Crystal  Case  Functional  Remark  Initial-state In 1s binding energy relative to the average for indium in the defect-free film [eV]  Initial-state contribution to the In 1s binding energy shift, referenced to the same atom with no defect present [eV]
amorphous InGaZnO_x (In/Ga/Zn molar ratio 2/1/1)  In atom (bonded to 5 O; 3.94 Å from the defect) at an O vacancy (charge +2; the missing O was bonded to 1 In, 1 Ga and 2 Zn; nearest metals Zn at 1.9 Å, In at 2.4 Å, Zn at 2.8 Å, Ga at 2.8 Å and Ga at 3.6 Å)  r²SCAN  not checked against measurements; a learned potential made the glass; includes a lasting rearrangement of the glass; without the cell's charged background, about 0.2 eV higher per unit of positive charge; with the core hole its sign may differ  0.53  0.45
amorphous InGaZnO_x (In/Ga/Zn molar ratio 4/2/3)  In atom (bonded to 5 O; 3.95 Å from the defect) at an O vacancy (charge +2; the missing O was bonded to 2 In, 1 Ga and 1 Zn; nearest metals In at 2.0 Å, Zn at 2.3 Å, Ga at 2.3 Å, In at 2.7 Å and In at 3.4 Å)  r²SCAN  not checked against measurements; a learned potential made the glass; the structure isn't a minimum in HSE06; without the cell's charged background, about 0.2 eV higher per unit of positive charge; with the core hole its sign may differ  0.16  0.04
amorphous InGaZnO_x (In/Ga/Zn molar ratio 4/1/1)  In atom (bonded to 5 O; 3.21 Å from the defect) at an O vacancy holding two H (charge +2; as one H on metal and a hydroxyl; the missing O was bonded to 2 In, 1 Ga and 1 Zn; nearest metals In at 1.6 Å, Ga at 2.4 Å, In at 2.5 Å, Zn at 2.8 Å and In at 3.7 Å)  r²SCAN  not checked against measurements; a learned potential made the glass; without the cell's charged background, about 0.2 eV higher per unit of positive charge; with the core hole its sign may differ  0.65  0.46
amorphous In-Zn oxide (In:Zn = 1:3)  In atom (bonded to 6 O; 2.28 Å from the defect) at an O vacancy holding one H (charge -1; as H on metal; the missing O was bonded to 2 In and 2 Zn; nearest metals Zn at 1.8 Å, In at 2.0 Å, In at 2.3 Å, Zn at 2.4 Å and Zn at 3.3 Å)  r²SCAN  not checked against measurements; a learned potential made the glass; it may ionize in a larger cell; metals trap two of the electrons, and in HSE06 such forms are almost never as stable as charge +1; without the cell's charged background, about 0.2 eV higher per unit of positive charge; with the core hole its sign may differ  0.13  0.19
amorphous indium gallium oxide with an atomic In:Ga ratio of 1:2  In atom (bonded to 5 O and 1 H; to 6 O without the defect; 1.87 Å from the defect) at interstitial H (charge -1; as H on metal; nearest metals Ga at 1.8 Å, In at 1.9 Å, In at 2.7 Å, Ga at 2.9 Å and Ga at 3.4 Å)  r²SCAN  not checked against measurements; a learned potential made the glass; usually not the lowest form at this charge; without the cell's charged background, about 0.2 eV higher per unit of positive charge; with the core hole its sign may differ  0.46  -0.06
amorphous InGaZnO_x (In/Ga/Zn molar ratio 5/1/6)  In atom (bonded to 5 O; to 6 O without the defect; 2.78 Å from the defect) at an O vacancy (charge +2; the missing O was bonded to 4 In; nearest metals In at 1.8 Å, In at 2.2 Å, In at 2.2 Å, In at 2.8 Å and In at 3.6 Å)  r²SCAN  not checked against measurements; a learned potential made the glass; includes a lasting rearrangement of the glass; without the cell's charged background, about 0.2 eV higher per unit of positive charge; with the core hole its sign may differ  0.33  -0.12
amorphous indium zinc oxide with an atomic In:Zn ratio of 1:2  In atom (bonded to 6 O; 3.99 Å from the defect) at interstitial H (charge -1; as H on metal; nearest metals In at 1.9 Å, In at 1.9 Å, In at 3.1 Å, Zn at 3.1 Å and Zn at 3.2 Å)  r²SCAN  not checked against measurements; a learned potential made the glass; usually not the lowest form at this charge; without the cell's charged background, about 0.2 eV higher per unit of positive charge; with the core hole its sign may differ  0.07  0.12
amorphous InGaZnO_x (In/Ga/Zn molar ratio 3/1/1)  In atom (bonded to 5 O; to 6 O without the defect; 2.01 Å from the defect) at an O vacancy (charge 0; the missing O was bonded to 3 In; nearest metals In at 1.9 Å, In at 1.9 Å, In at 2.0 Å, Ga at 3.5 Å and In at 3.8 Å)  r²SCAN  not checked against measurements; a learned potential made the glass; with the core hole its sign may differ  0.68  0.59
amorphous InGaZnO4 quenched at 3 K/ps  In atom (bonded to 6 O; 3.16 Å from the defect) at interstitial H (charge +1; as a hydroxyl; nearest metals Zn at 2.3 Å, Ga at 2.4 Å, Zn at 2.4 Å, In at 2.6 Å and Zn at 2.7 Å)  r²SCAN  not checked against measurements; a learned potential made the glass; without the cell's charged background, about 0.2 eV higher per unit of positive charge; with the core hole its sign may differ  -0.28  0.18
amorphous InGaZnO_x (In/Ga/Zn molar ratio 3/1/2)  In atom (bonded to 6 O; 3.08 Å from the defect) at interstitial H (charge -1; as H on metal; nearest metals In at 1.8 Å, Ga at 2.2 Å, Zn at 2.3 Å, In at 3.1 Å and In at 3.3 Å)  r²SCAN  not checked against measurements; a learned potential made the glass; usually not the lowest form at this charge; without the cell's charged background, about 0.2 eV higher per unit of positive charge; with the core hole its sign may differ  -0.05  0.02
amorphous indium gallium oxide with an atomic In:Ga ratio of 3:1  In atom (bonded to 5 O; 2.81 Å from the defect) at interstitial H (charge +1; as a hydroxyl; nearest metals In at 2.5 Å, In at 2.6 Å, In at 2.8 Å, In at 2.9 Å and In at 2.9 Å)  r²SCAN  not checked against measurements; a learned potential made the glass; without the cell's charged background, about 0.2 eV higher per unit of positive charge; with the core hole its sign may differ  0.09  0.04
amorphous InGaZnO_x (In/Ga/Zn molar ratio 2/2/1)  In atom (bonded to 6 O; 3.88 Å from the defect) at interstitial H (charge +1; as a hydroxyl; nearest metals In at 2.3 Å, Ga at 2.6 Å, In at 2.6 Å, In at 2.7 Å and Ga at 2.9 Å)  r²SCAN  not checked against measurements; a learned potential made the glass; without the cell's charged background, about 0.2 eV higher per unit of positive charge; with the core hole its sign may differ  -0.30  0.06
amorphous InGaZnO_x (In/Ga/Zn molar ratio 10/1/1)  In atom (with a share of the trapped electrons; neighbours O at 2.10, 2.19, 2.29 and 2.38 Å; nearest metal Ga at 3.05 Å; 4.1 Å from the defect) at interstitial H (charge -1; as a hydroxyl; nearest metals Zn at 2.3 Å, Ga at 2.4 Å, In at 2.6 Å, In at 2.6 Å and In at 2.9 Å)  r²SCAN  not checked against measurements; a learned potential made the glass; it may ionize in a larger cell; metals trap two of the electrons, and in HSE06 such forms are almost never as stable as charge +1; includes a lasting rearrangement of the glass; without the cell's charged background, about 0.2 eV higher per unit of positive charge; with the core hole its sign may differ  0.59  0.56
amorphous InGaZnO_x (In/Ga/Zn molar ratio 1/1/2)  In atom (bonded to 6 O; 3.70 Å from the defect) at interstitial H (charge -1; as H on metal; nearest metals Zn at 1.7 Å, Zn at 1.8 Å, Ga at 2.2 Å, Zn at 2.9 Å and Zn at 3.1 Å)  r²SCAN  not checked against measurements; a learned potential made the glass; usually not the lowest form at this charge; includes a lasting rearrangement of the glass; without the cell's charged background, about 0.2 eV higher per unit of positive charge; with the core hole its sign may differ  -0.15  -0.04
amorphous InGaZnO_x (In/Ga/Zn molar ratio 1/3/6)  In atom (bonded to 5 O; 3.73 Å from the defect) at an O vacancy holding one H (charge -1; as H on metal; the missing O was bonded to 2 Ga and 2 Zn; nearest metals Ga at 1.3 Å, Zn at 1.8 Å, Zn at 2.0 Å, Zn at 3.1 Å and Ga at 3.6 Å)  r²SCAN  not checked against measurements; a learned potential made the glass; metals trap two of the electrons, and in HSE06 such forms are almost never as stable as charge +1; includes a lasting rearrangement of the glass; without the cell's charged background, about 0.2 eV higher per unit of positive charge; with the core hole its sign may differ  0.15  0.10
glassy In2O3  In atom (bonded to 5 O; 2.59 Å from the defect) at an O vacancy holding two H (charge +2; as one H on metal and a hydroxyl; the missing O was bonded to 4 In; nearest metals In at 1.9 Å, In at 2.2 Å, In at 2.3 Å, In at 2.5 Å and In at 3.7 Å)  r²SCAN  not checked against measurements; a learned potential made the glass; without the cell's charged background, about 0.2 eV higher per unit of positive charge; with the core hole its sign may differ  0.46  0.22
amorphous In-Ga oxide (In:Ga = 1:1)  In atom (bonded to 6 O; 2.88 Å from the defect) at interstitial H (charge +1; as a hydroxyl; nearest metals In at 2.7 Å, In at 2.7 Å, Ga at 2.8 Å, In at 2.8 Å and In at 2.9 Å)  r²SCAN  not checked against measurements; a learned potential made the glass; includes a lasting rearrangement of the glass; without the cell's charged background, about 0.2 eV higher per unit of positive charge; with the core hole its sign may differ  0.18  0.42
amorphous In-Ga-Zn oxide (In:Ga:Zn = 5:1:3)  In atom (neighbours O at 2.09, 2.22, 2.24, 2.30 and 2.45 Å; H at 1.79 Å; nearest metal In at 3.11 Å; 1.79 Å from the defect) at an O vacancy holding two H (charge 0; as two H on metals; the missing O was bonded to 3 In and 1 Zn; nearest metals In at 2.0 Å, In at 2.5 Å, Zn at 2.5 Å, In at 2.7 Å and In at 2.8 Å)  r²SCAN  not checked against measurements; a learned potential made the glass; includes a lasting rearrangement of the glass; with the core hole its sign may differ  0.28  0.37
amorphous InGaZnO_x (In/Ga/Zn molar ratio 1/1/4)  In atom (bonded to 5 O; to 6 O without the defect; 2.42 Å from the defect) at an O vacancy (charge +2; the missing O was bonded to 2 In and 2 Zn; nearest metals Zn at 2.4 Å, In at 2.4 Å, In at 2.4 Å, Zn at 2.9 Å and Zn at 3.4 Å)  r²SCAN  not checked against measurements; a learned potential made the glass; without the cell's charged background, about 0.2 eV higher per unit of positive charge; with the core hole its sign may differ  0.79  0.40
amorphous indium zinc oxide with an atomic In:Zn ratio of 2:1  In atom (bonded to 6 O; 2.87 Å from the defect) at an O vacancy holding one H (charge -1; as H on metal; the missing O was bonded to 3 In; nearest metals In at 1.5 Å, In at 2.1 Å, In at 2.4 Å, Zn at 2.4 Å and In at 3.6 Å)  r²SCAN  not checked against measurements; a learned potential made the glass; it may ionize in a larger cell; metals trap two of the electrons, and in HSE06 such forms are almost never as stable as charge +1; includes a lasting rearrangement of the glass; without the cell's charged background, about 0.2 eV higher per unit of positive charge; with the core hole its sign may differ  0.15  -0.23
amorphous InGaZnO_x (In/Ga/Zn molar ratio 2/1/3)  In atom (bonded to 5 O; to 6 O without the defect; 2.55 Å from the defect) at an O vacancy holding one H (charge +1; as H on metal; the missing O was bonded to 1 In, 1 Ga and 2 Zn; nearest metals Ga at 1.8 Å, Zn at 2.0 Å, Zn at 2.4 Å, In at 2.6 Å and Zn at 3.5 Å)  r²SCAN  not checked against measurements; a learned potential made the glass; without the cell's charged background, about 0.2 eV higher per unit of positive charge; with the core hole its sign may differ  0.52  0.25
amorphous indium zinc oxide with an atomic In:Zn ratio of 1:1  In atom (bonded to 5 O; 3.75 Å from the defect) at interstitial H (charge +1; as a hydroxyl; nearest metals Zn at 2.4 Å, Zn at 2.6 Å, In at 2.6 Å, In at 2.8 Å and In at 3.0 Å)  r²SCAN  not checked against measurements; a learned potential made the glass; without the cell's charged background, about 0.2 eV higher per unit of positive charge; with the core hole its sign may differ  0.44  0.14